| Crystal | System | Theory | Remark | A_iso(⁷⁵As) [MHz] | Axial hyperfine interaction parameter b for ⁷⁵As (where A∥ = a + 2b) [MHz] |
|---|---|---|---|---|---|
| GaAs | W interstitial, charge +3, spin 3/2, about Td symmetry, nucleus: As with 4 Ga at 2.51 to 2.53 Å and 1 W at 2.81 Å, 2.81 Å from the atom with the most spin, mean of 6 alike | DD-PBE0 on HSE06 geometries | the isotropic part lacks core polarization | 1.05 | 11.9 |